Simulation summary

crystal & system & functional & remark & result \\
\hline
Si$_{0.5}$Ge$_{0.5}$(100)-(2×1):H surface (one H per dimer atom) & reaction Si-H* + Sn(NMe2)4 → Si-Sn(NMe2)3* + HNMe2 (ligand exchange on a hydrogen-ended surface), 1.22 nm² cell & r2SCAN+rVV10 & one random arrangement of the alloy; the saddle may be that of another motion & zero-point correction to the activation barrier (from the adsorbed state) 0.12 eV; zero-point correction to the transition-state energy (relative to the separated reactants) 0.13 eV \\
2×1-reconstructed clean Ge(001) & reaction GeH3CH3(g) → GeH2CH3* + H* (dissociative adsorption) at the two atoms of one dimer (bare Ge and bare Ge), 2.56 nm² cell & r2SCAN+rVV10 & - & zero-point correction to the activation barrier (from the adsorbed state) -0.05 eV; zero-point correction to the transition-state energy (relative to the separated reactants) -0.03 eV; zero-point correction to the adsorption energy before reaction 0.01 eV; zero-point correction to the reaction energy (from the separated reactants to the product) 0.02 eV \\
α-cristobalite SiO$_2$(101) surface with 4.9 NH$_2$ groups per nm² & etch step (*O)SiF3 + H2O(g) → *OH + SiF3(OH)(g) (H2O breaking the last Si-O back bond; once the site has reacted with 2 HF), 1.63 nm² cell & r2SCAN+rVV10 & the surface is metastable, as it has a lower form & zero-point correction to the activation barrier (from the adsorbed state) -0.14 eV; zero-point correction to the transition-state energy (relative to the separated reactants) 0.00 eV; zero-point correction to the adsorption energy before reaction 0.14 eV; zero-point correction to the reaction energy (from the separated reactants to the separated products) 0.04 eV \\